Computed values

crystal	case	theory	remark	result
InGaZnO4 in the amorphous state	Ga atom (neighbours O at 1.79, 1.85, 1.88 and 1.92 Å; nearest metal Ga at 3.09 Å; 2.33 Å from the defect) at interstitial H (charge +1; as a hydroxyl; nearest metals Zn at 2.2 Å, Ga at 2.3 Å, In at 2.4 Å, In at 2.6 Å and Zn at 2.7 Å)	r²SCAN ΔSCF	not checked against measurements; a learned potential made the glass; without the cell's charged background, about 0.2 eV higher per unit of positive charge	XPS chemical shift ΔEb of the Ga 2p level relative to its mean in the defect-free film 0.63 eV
SiO2/Al0.25Ga0.75N (polar faces)	Ga atom (bonded to 1 O at 1.83 Å and 3 N at 1.99 to 2.01 Å; 0.5 Å into the Al0.25Ga0.75N from the interface at the metal face (0001) of Al0.25Ga0.75N) in a stack	HSE06 ΔSCF	atoms' shifts narrowly missed their lab check; one small model of the interface	Ga 2p core-level shift with respect to the mean binding energy in the Al0.25Ga0.75N interior 0.26 eV